DFT results

1. Co2CuAuIn3Al3 (#6): DFT-PBE mean interatomic distance between gold and its 9 nearest neighbouring atoms 2.770 Å, mean interatomic distance between copper and its 9 nearest neighbouring atoms 2.674 Å